Simulation summary

When trigonal MgZn$_2$S$_3$ (No. 156) is calculated with DFT-PBEsol, the hole mass (harmonic mean over directions) is 0.436 m_e, the shear modulus (Hill average) is 26.55 GPa, the Young's modulus (Hill average) is 70.75 GPa, the elastic constant C11 is 114.5 GPa and the elastic constant C12 is 51.14 GPa.